Computed values

At the PET-OMat-S (machine-learned potential) level, Nb2RuCu3 [P63/mmc] (on the lattice of Nb2RuAl3) shows a K_0 of 110 GPa.